We ran DFT (r2SCAN) on tetragonal sodium manganese hydride (Na3MnH8) (space group I-42m, tetragonal) and found that its net magnetic moment μ is 0.00 μB/atom.
We ran r²SCAN+rVV10 on BaCuSb2 (space group P4/nmm) and found that its real part ε1 of the complex permittivity for 633 nm light is 1.8 and its absorptive part ε2 of the complex permittivity for 633 nm light is 3.5.
We ran DFT (r2SCAN) on hexagonal intermetallic TbZnSn (space group P6_3/mmc, hexagonal) and found that its terbium 5d occupation number per atom is 2.4, its terbium 5d band centre (filled states only, Fermi level at zero) is -2.52 eV, its zinc 3d occupation number per atom is 9.9, its zinc 3d band centre (filled states only, Fermi level at zero) is -7.91 eV, its tin 5s occupation number per atom is 1.4 and its tin 5s band centre (filled states only, Fermi level at zero) is -8.01 eV.
When tetragonal aluminum titanium vanadium oxide (AlTiVO6) (space group P4_2nm, tetragonal) is calculated with DFT (r2SCAN), the aluminum 3p occupation number per atom is 0.6, the occupied Al 3p band center relative to the valence band maximum is -4.63 eV, the titanium 3d occupation number per atom is 1.9, the occupied Ti 3d band center relative to the valence band maximum is -3.78 eV, the vanadium 3d occupation number per atom is 2.8 and the occupied V 3d band center relative to the valence band maximum is -4.26 eV.